The (001) surface of Ru3Ga4 [C2/m] (9.6 Å film) was studied in DFT (PBEsol), where its density of electronic states g(E) within roughly 0.2 eV on either side of the Fermi level equals 0.891 states/eV per atom.
Within DFT (PBEsol), the (11-20) surface of TaSnS2 [P63/mmc] (4.9 Å film) is found to have a density of electronic states g(E) within roughly 0.2 eV on either side of the Fermi level of 0.418 states/eV per atom.
Within rev-vdW-DF2, a 2D slab of α-mercurous molybdate (1L) is found to have a cleavage energy E_cl of 0.53 J/m².
The (11-20) facet of Pb2SeTe [R-3m, rhombohedral] (4.4 Å thin film) was studied in DFT (PBE), where its E_vac − E_VBM equals 4.70 eV.
Within r2SCAN meta-GGA, the (010) surface of GaAl3As4 [Cm] (4.0 Å film) is found to have a conduction band minimum below the vacuum level of 3.65 eV.
In3Al2GaP3As3 [Cm, monoclinic] was studied in DFT (PBEsol), where its ρ equals 4.525 g/cm3, its average nearest-neighbour interatomic distance equals 2.469 Å, its length of lattice vector a equals 7.051 Å, its b-axis lattice constant equals 12.21 Å, its cell parameter along the c axis equals 7.099 Å and its β angle of the conventional unit cell equals 109.3 °.
Hf2Ga [I4/mcm] was studied in DFT-LDA (remark: doubtful: it includes the strain energy of another functional's geometry), where its enthalpy of formation equals -0.42 eV per atom.
Within MACE-MPA-0+D3(BJ) (machine-learned potential), Y3LuO6 [R3, rhombohedral] is found to have a shear sound speed (polycrystalline) of 3.218 km s⁻¹ and a Debye temperature from elastic wave velocities of 441.0 K.
Y4As2S3 [P-6m2, hexagonal] was studied in optB88-vdW, where its largest normal-mode wavenumber at the simulation cell's Brillouin-zone center equals 371.6 cm⁻¹.
Within r2SCAN meta-GGA, a neutral oxygen vacancy (VO) in a sheet of IrO2 (iridium oxide) (36-atom host supercell) is found to have a thickness d from the bottommost to the topmost atom of 1.906 Å, a mean radial displacement of the defect's first coordination shell (positive outward) of -0.169 Å and a maximum host-atom displacement of 0.181 Å.
Cd2Mg3ZnO6 [P1, triclinic] was studied in DFT (PBEsol), where its reciprocal of the direction-averaged inverse hole effective mass equals 0.853 m₀ and its alloy formation enthalpy from the R3 parent compounds CdZn2O3 and CdMg2O3 equals -1.448 meV per atom.
Within vdW-DF-cx, NiAl3 (nickel trialuminide) [C2/m, monoclinic] is found to have a density of electronic states g(E) within roughly 0.4 eV on either side of the Fermi level of 0.348 states/eV per atom.
A 2D slab of InCr3O4Cl4 was studied in RPBE, where its max. atomic spin moment m_s equals 2.936 μ_B.
Within DFT-LDA, the (010) facet of m-hafnium oxide (10.3 Å thin film) (remark: doubtful: it includes the strain energy of another functional's geometry) is found to have an E_surf of 3.07 J/m².
LuScPt2Bi2 [R3m, rhombohedral] was studied in DFT (PBE), where its enthalpy of formation equals -0.94 eV per atom.
The (110) facet of Sc4AlN5 [I4/mmm, tetragonal] (8.8 Å thin film) was studied in DFT (PBEsol), where its conduction band minimum below the vacuum level equals 3.28 eV.